Calculated properties

- Cs$_{2}$PdC$_{2}$ (P$\bar{3}$m1), under an applied pressure of 0.5 GPa: HSE06@PBE calculated E$_{g}$ (direct) 2.783 eV
- monoclinic KCrF$_{3}$, -2.4% biaxial strain in (001), no Poisson relaxation: DFT (PBE) total magnetic moment per atom 0.80 μB per atom